## amorphous indium gallium zinc oxide with an atomic ratio of In:Ga:Zn = 3:1:1, In atom (bonded to 5 O; 3.11 Å from the defect) at an O vacancy (charge +2; the missing O was bonded to 2 In and 1 Ga; nearest metals Ga at 2.1 Å, In at 2.2 Å, In at 2.3 Å, In at 3.1 Å and Zn at 3.4 Å)
DFT (r2SCAN) results
remark: not checked against measurements; a learned potential made the glass; without the cell's charged background, about 0.2 eV higher per unit of positive charge; with the core hole its sign may differ
In 1s binding energy shift in the initial-state approximation, relative to the In mean in the pristine film: 0.04 eV
initial-state In 1s core-level binding energy shift relative to the same atom in the defect-free structure: -0.03 eV